Simulation summary

We ran PBEsol on Sc3In2N5 (space group C2/m) and found that its formation energy is -1.16 eV per atom.

We ran r2SCAN on LiScO$_2$ (lithium scandate) (space group I4$_1$/amd) (remark: doubtful: it includes the strain energy of another functional's geometry) and found that its formation energy is -3.24 eV per atom.

We ran r2SCAN on InRuSn$_4$ (space group I4/mcm) and found that its formation energy is 0.02 eV per atom.

When AlInPSb (space group Pmm2) is calculated with PBE, the formation energy is -0.21 eV per atom.

When LiBeSb (space group P63mc) is calculated with PBEsol, the formation energy is -0.27 eV per atom.

We ran PW91 on Au$_3$Cu$_5$In$_8$ (space group P$\bar{3}$m1) (remark: doubtful: it includes the strain energy of another functional's geometry) and found that its formation energy is -0.06 eV per atom.

When SiSn (space group R3m) is calculated with r2SCAN (remark: doubtful: it includes the strain energy of another functional's geometry), the formation energy is 0.15 eV per atom.

We ran r2SCAN on a two-dimensional (2D) nanosheet of Se$_4$TaW (remark: doubtful: it includes the strain energy of another functional's geometry) and found that its formation energy is -0.73 eV per atom.

When ClFNa$_6$O$_8$Se$_2$ (space group Fm$\bar{3}$m) is calculated with PBEsol, the formation energy is -1.59 eV per atom.

We ran r2SCAN on MgO$_3$Zn$_2$ (space group Cmc2$_1$) (remark: doubtful: it includes the strain energy of another functional's geometry) and found that its formation energy is -2.08 eV per atom.

We ran r2SCAN on SeTeW (space group P$\bar{6}$m2) (P$\bar{6}$m2-type order, 7% pairs of dissimilar atoms) (remark: doubtful: it includes the strain energy of another functional's geometry) and found that its formation energy is -0.30 eV per atom.

We ran PBE on Nb$_2$S$_6$Sn (space group P$\bar{3}$m1) (remark: doubtful: it includes the strain energy of another functional's geometry) and found that its formation energy is -0.75 eV per atom.

When Ba$_2$CuSe$_3$ (space group P$\bar{6}$) is calculated with PBEsol (remark: doubtful: it includes the strain energy of another functional's geometry), the formation energy is -0.97 eV per atom.

We ran PET-OMat-S (machine-learned potential) on C$_2$HfSi (space group P3m1) and found that its formation energy is -0.07 eV per atom.

When O$_5$TiW (space group Pmm2) is calculated with PBEsol, the formation energy is -2.49 eV per atom.

We ran SCAN on AlGaMn$_2$Sn$_2$ (space group P4mm) (remark: doubtful: it includes the strain energy of another functional's geometry) and found that its formation energy is -0.10 eV per atom.